At the HSE level, the point defect F_C in 4H-carborundum (4H, C(h) site, q = +3) shows a distance from F to Si (the nearest Si) of 1.91 Å, a distance from F to Si (the 2nd to 3rd nearest Si) of 2.24 Å and a distance from F to Si (the 4th nearest Si) of 2.34 Å.